Calculated properties

| formula | space group | system | method | result |
|---|---|---|---|---|
| MoO2Cl2 | - | N substituting for O (site 2 of 2) in a sheet, 1 in 8 | PBEsol | total spin magnetic moment of the cell 1 μB; maximum local spin moment 0.321 μB |
| Co (cobalt) | Fm-3m | point defect Ca_Co, 1 in 27 | GAM | substitution energy E_sub 3.01 eV |